Simulation summary

Formula & Space group & Case & Functional & Remark & Highest phonon wavenumber at q = 0 (without LO–TO splitting) [cm^-1] \\
\hline
ordered AlP₀.₅Sb₀.₅ & No. 160 & (0001) in-plane biaxial strain of -1.6% & PBE & without LO-TO splitting & 409 \\